{"formula": "ZrFe4Si2", "sg": "P42/mnm", "xc": "rMS-RPBEl", "magnetic moment [μB/atom]": 0.56}